According to MACE-MPA-0 (machine-learned potential), Na2Li2OS (space group R3m) has an enthalpy of formation of -1.23 eV per atom.
At the vdW-DF2 level, SnSb2Te4 (space group R-3m, rhombohedral) (-1.2% uniaxial strain along [11-20]) shows a calculated energy gap of 0.18 eV.
According to SevenNet-l3i5 (machine-learned potential), AuCoNbY (space group Amm2, orthorhombic) has a mean atomic volume of 19.1 Å³ per atom.
At the PET-OMat-S (machine-learned potential) level, ordered ZnS0.8Te0.2 (space group I-4m2, tetragonal) shows a shear modulus (VRH average) of 29.10 GPa, a VRH-averaged elastic modulus E of 75.44 GPa, a C11 of 110.6 GPa, a C12 of 25.86 GPa, a C13 of 49.58 GPa and a C33 of 84.73 GPa.
At the PET-OMat-S (machine-learned potential) level, ordered Hg0.5Zn0.5Se (space group P3m1, trigonal) shows a mean atomic volume of 27.1 Å³ per atom.
According to HSE06@PBE, GeBi4Te7 (space group P-3m1) (+0.5% biaxial strain in the (0001) plane) has a calculated min. direct gap of 0.608 eV. Experiment gives unstrained GeBi4Te7 (P-3m1) a band gap of 0.22 eV (0 K).
According to DFT-PBEsol, Al5GaAs6 (space group Pmm2, orthorhombic) (+2% uniaxial strain along [010]) has a CBM effective mass of 0.32 m_e.
According to DFT-PBEsol, Zr3O (space group R-3c, rhombohedral) has an enthalpy of formation of -1.48 eV per atom.